Calculations on the reaction O-[C5H13O2Si]* + MoCl5 → O-MoCl4* + [C5H13O2Si]Cl at a full inhibitor layer of trimethoxy(propyl)silane (bound by Si(nPr)(OMe)3 + H* → SiC5H13O2* + CH4O; 2.0 per nm²), less one molecule per cell, on amorphous WO3 with 4.1 OH/nm² (model of the native oxide on W) (1.46 nm² slab cell, gas phase at 10 Pa) with transition-state theory on HSE06-D3(BJ)//r²SCAN+rVV10 (remark: not checked against measurements; an unconfirmed saddle; one patch of a glass that a learned potential made; with estimated vibrations) yield a log k (base 10, k in s⁻¹) for the surface reaction from the adsorbed state at 400 °C of 3.1.
Calculations on the reaction O-H* + MoO2Cl2 → O-MoO2Cl* + HCl at a full inhibitor layer of butylsilane (bound by SiH3(nBu) + H* → SiC4H11* + H2; 2.7 per nm²), less one molecule per cell, on a-Al2O3 (7.2 OH/nm²) (1.11 nm² slab cell, gas phase at 10 Pa) with transition-state theory on r²SCAN+rVV10 (remark: not checked against measurements; one patch of a glass that a learned potential made; the separated products may be too high; the slab has a lower form; with estimated vibrations) yield an Arrhenius activation energy for product desorption into the gas phase at 400 °C of 0.46 eV, a log10 of the prefactor of desorption of the gaseous product in s⁻¹ at 400 °C of 16.0 and a log10(k_des/s⁻¹) of the gaseous product at 400 °C of 12.6.
With r²SCAN+rVV10, we obtain for the reaction Hf(NMe2)4 → C8H23HfN4* + H* (by C-H scission; Hf(NMe2)4 = tetrakis(dimethylamido)hafnium) at a full inhibitor layer of butanal (bound by butanal → C4H7O* + ½ H2; 6.1 per nm²), less one molecule per cell, on clean cobalt (0001) surface (surface cell area 1.47 nm²) (remark: not checked against measurements; an unconfirmed saddle; the inhibitors move aside, over an unknown barrier; the reference layer relaxed to a lower form) a transition-state energy relative to the separated reactants of 1.21 eV and an energy barrier with respect to the adsorbed state of 1.76 eV.
Calculations on the reaction MoO2Cl2 → MoO2Cl* + Cl* at a full inhibitor layer of pinacolborane (bound by HBpin → BC6H12O2* + ½ H2; 2.6 per nm²) on clean molybdenum (110) surface (surface cell area 1.54 nm²) with r²SCAN+rVV10 (remark: not checked against measurements; the top may be a constrained point on the way into the layer) yield a transition-state energy relative to the separated reactants of 0.06 eV.
Calculations on the reaction C4H9S* + H2O → BuSH + OH* at a full inhibitor layer of butanethiol (bound by BuSH + OH* → C4H9S* + H2O; 3.8 per nm²) on disordered RuO2 layer on Ru(0001), with 3.8 OH per nm² (a model of ruthenium's native oxide) (1.57 nm² cell) with rev-vdW-DF2//r²SCAN+rVV10 (remark: r2SCAN+rVV10 missed its lab check on layers' densities and losses; a higher saddle may lie on the way; a structure isn't fully relaxed; its electronic state is in doubt; one patch of a glass that a learned potential made) yield an energy barrier with respect to the adsorbed state of 1.92 eV and a transition-state energy relative to the separated reactants of 1.18 eV.
Calculations on the reaction [C2H3O2]* + MoCl5 → Cl* + [C2H3O2]MoCl4* at a full inhibitor layer of acetic acid (bound by AcOH + OH* → C2H3O2* + H2O; 5.7 per nm²) on wurtzite CoO(0001) with 5.7 bridging OH per nm² (a model of cobalt's native oxide) (1.40 nm² cell, gas at 10 Pa) with transition-state theory on rev-vdW-DF2//r²SCAN+rVV10 (remark: not checked against measurements; from a constrained structure, not a true saddle; its electronic state is in doubt; other bonds change too; the top may be a constrained point on the way into the layer; this method nearly closes the oxide's gap; with estimated vibrations) yield a log10 kr (reverse reaction, kr in s⁻¹) at 400 °C of 5.8.
Calculations on the reaction O-H* + AlH3(NMe3) → O-AlH2(NMe3)* + H2 (AlH3(NMe3) = trihydrido(trimethylamine)aluminium) at a full inhibitor layer of (dimethylamino)trimethylsilane (bound by SiMe3(NMe2) + H* → SiC3H9* + C2H7N; 2.8 per nm²), less one molecule per cell, on amorphous SiO2 with 4.1 OH per nm² (1.45 nm² cell, gas at 10 Pa) with transition-state theory on ωB97M-V//r²SCAN+rVV10 (remark: not checked against measurements; one patch of a glass that a learned potential made; the slab has a lower form; with estimated vibrations) yield a log k (base 10, k in s⁻¹) for the surface reaction from the adsorbed state at 250 °C of 3.4.
With ωB97M-V//r²SCAN+rVV10, we obtain for the reaction [C7H17NO2Si]H* + Hf(NMe2)4 → [C7H17NO2Si]Hf(NMe2)3* + HNMe2 (Hf(NMe2)4 = tetrakis(dimethylamido)hafnium) at a full inhibitor layer of (3-aminopropyl)triethoxysilane (bound by APTES + H* → SiC7H18NO2* + C2H6O; 1.7 per nm²) on a-HfO2 (6.7 OH/nm²) (surface cell area 1.19 nm²) (remark: not checked against measurements; one patch of a glass that a learned potential made) a transition-state energy relative to the separated reactants of -0.19 eV, an energy barrier with respect to the adsorbed state of 0.85 eV, a reaction energy before product desorption, relative to the separated reactants of -0.87 eV and an energy of the separated products relative to the separated reactants of -0.38 eV.